Calculated properties

compound	case	functional	bond length Ir-H [Å]	shortest bond length Ir-Ir [Å]	longest bond length Ir-Ir [Å]
Ir(111), with a quarter layer of O in fcc hollows (2×2)	surface Ir atom (bonded to H and 9 Ir; 1.2 Å below the adsorbate-free surface's top heavy atom) beside intact adsorbed SiMe3(NHSiMe3), coverage 0.98 per nm²	r2SCAN+rVV10	1.96	2.71	2.73